Computed values

Formula  Space group  Method  Result
RbHBrF  Cm, No. 8  r2SCAN+rVV10  calculated band gap 5.2 eV
Cs2RbBiF6  Fm-3m, No. 225  r2SCAN shifted to the HSE06 gap  refractive index at long wavelengths 1.54; electronic permittivity 2.37; refractive index at 589 nm 1.56; Abbe number 48; onset of direct absorption at 1 per μm 6.29 eV; calculated onset above band gap 0.19 eV